First-principles data

LDA gives the (110) tetragonal Al2CuNi surface (P4/mmm, No. 123) (6.2 Å thin film) a density of states within about 0.2 eV of the Fermi level of 0.398 states/eV per atom. PBE gives a vanadium atom occupying a hafnium lattice site (site 1 of 2) in tetragonal ordered Zr0.25Hf0.75O2 (P-4m2, No. 115) (1-in-6 replacement) a net spin moment of the cell of 0.999 μB and a largest spin moment on one atom of 0.979 μB. PBE+D3(BJ) predicts that monoclinic SO6I2 (C2/c, No. 15) has a volume of 16.5 Å³/atom. SevenNet-0 (machine-learned potential) predicts that a selenium atom occupying a chlorine lattice site (SeCl) (site 2 of 4) in monoclinic MgBaF2Cl2 (Cm, No. 8) (1-in-8 replacement) has a substitution energy of 2.58 eV. LDA gives the (0001) surface of Cu2Al3 (P-3m1) (5.0 Å film) a work function of 4.50 eV. PBEsol gives a neutral F interstitial in FeSi-type RuSi (P213) (32-atom cell, Si-rich) a formation energy of 2.03 eV. revPBE predicts that the (100) surface of HfO2 (P42/nmc) (5.4 Å film) has an ionization energy of 4.50 eV. HSE06@PBE gives a two-dimensional structure of α-SnS (5-layer) an ionization energy of 4.68 eV. In experiments on SnS (Pnma), the ionisation energy is 4.71 eV (single crystal, 300 K, XPS). PBE+D3(BJ) predicts that a neutral Cu interstitial in trigonal Te (P3221) (27-atom cell) has a largest shift of a host atom of 0.251 Å. PBEsol predicts that C substituting for N (site 4 of 4) in Hf7ZrN8 (P-6m2) (12.5% C) has a lattice constant a of 3.137 Å, a lattice constant c of 21.61 Å, a mean distance from the doped site to its 6 nearest neighbours of 2.245 Å and a change in volume per atom of 1.045 %. HSE06@PBE gives the (11-20) wurtzite CdTe surface (6.9 Å thin film) an ionization energy of 5.88 eV. In experiments on CdTe (F-43m), the ionisation energy is 5.7 eV. r2SCAN+rVV10 predicts that a sheet of PbBr2 (P3m1) (4 layers) (remark: doubtful) has an ionization energy of 7.03 eV.